* aluminum nitride, C-S pair (CN–SN), charge +1, spin 1/2, about Cs symmetry, nucleus: Al with 2 N at 1.84 Å, 1 C at 1.94 Å and 1 S at 2.30 Å, 1.94 Å from the atom with the most spin: HSE06 hybrid DFT (remark: the isotropic part lacks core polarization) smallest-magnitude principal value of the ²⁷Al hyperfine tensor 28.9 MHz, aluminum-27 A-tensor principal value ranked second by magnitude 30.3 MHz, ²⁷Al principal hyperfine constant Aii (largest in magnitude) 57.2 MHz